Computed values

| crystal | space group | case | method | remark | result |
|---|---|---|---|---|---|
| Hf2RhAu3 | P4mm | neutral Rh-on-Au antisite (next to 5 Au and 5 Hf), 24-atom cell | optB88-vdW | - | density of electronic states g(E) within roughly 0.4 eV on either side of the Fermi level 0.393 states/eV per atom |
| chalcopyrite AlCuSe<sub>2</sub> | - | tin incorporated on the selenium sublattice (Sn<sub>Se</sub>), substitution level 1/16 | DFT-HSE06 | doubtful: it includes the strain energy of another functional's geometry | energy of substitution 3.7 eV |
| ZnSrC<sub>2</sub>N<sub>4</sub> | P2<sub>1</sub>/m | neutral vacant strontium site (Va<sub>Sr</sub>), 32-atom host supercell, chemical potentials taken from the elemental phases | DFT-HSE06 | doubtful: it includes the strain energy of another functional's geometry | ΔE<sub>f</sub> 8.8 eV |
| MnP-type PdSi | - | - | r2SCAN+rVV10 | - | density of electronic states g(E) within roughly 0.4 eV on either side of the Fermi level 0.262 states/eV per atom |
| (11-20)-oriented Co<sub>4</sub>RhIr<sub>3</sub> surface | R3m | thickness t = 5.3 Å | DFT-PBEsol | - | surface energy 2.9 J/m² |
| (10-10)-oriented MoZrN<sub>2</sub> surface | P31m | thickness t = 6.0 Å | DFT-r2SCAN | - | average nearest-neighbor distance 1.981 Å; film thickness (nucleus to nucleus) 4.768 Å; minimum interatomic distance 1.813 Å |
| Ru5AuGa6 | Immm | neutral Au-on-Ru antisite (site 2 of 3), 24-atom cell | HISS | - | density of electronic states g(E) within roughly 0.4 eV on either side of the Fermi level 0.160 states/eV per atom |
| Ni<sub>2</sub>Co<sub>4</sub>WMo | Cmmm | - | DFT (LDA) | - | density of electronic states g(E) within roughly 0.4 eV on either side of the Fermi level 1.149 states/eV per atom; excess enthalpy over a mechanical mixture of I4/mmm WCo<sub>2</sub>Ni and I4/mmm MoCo<sub>2</sub>Ni -0.049 meV per atom |
| Al<sub>2</sub>ZnPdSc<sub>4</sub> | R-3m | neutral antisite scandium on the zinc sublattice (Sc<sub>Zn</sub>), supercell size: 32 atoms | DFT-r2SCAN | - | average outward breathing displacement of the defect's nearest neighbours 0.117 Å; maximum host-atom displacement 0.125 Å |
| rock-salt InSe | - | - | DFT-r2SCAN | - | cell parameter a 5.863 Å |
| (110)-oriented Ni<sub>2</sub>FeMn surface | Pmmm | thickness t = 6.0 Å | DFT-PBEsol | not the ground state | net magnetization 1.8 μB/atom |
| (101)-oriented Sn<sub>4</sub>Pd surface | P4/nbm | thickness t = 8.5 Å | DFT (LDA) | - | calculated electronic band gap 0.0 eV |
| (100)-oriented RuSrP surface | P4/nmm | thickness t = 8.0 Å | DFT-HSE06 | - | WF 3.5 eV |
| Ti2Mo2AlC3 | P3m1 | - | DFT-PBEsol | - | density of electronic states g(E) within roughly 0.4 eV on either side of the Fermi level 0.400 states/eV per atom |
| (110)-oriented MnMg<sub>13</sub> surface | C2/m | thickness t = 14.2 Å | DFT-HSE06 | not the ground state | density of electronic states g(E) within roughly 0.2 eV on either side of the Fermi level 0.358 states/eV per atom; highest spin magnetic moment among all atomic sites 4.208 μ_B |
| AgRb<sub>2</sub>Br<sub>3</sub> | Pnma | - | DFT-HSE06 | - | calculated largest energy gap near the Fermi level 4.027 eV; calculated energy separation between the highest filled and lowest empty states 4.027 eV |